Crystal & Space group & Functional & Volume [Å³ per atom] \\
\hline
monoclinic Ba2Mg(O2)3 & C2/c, No. 15 & r2SCAN+rVV10 & 14.0 \\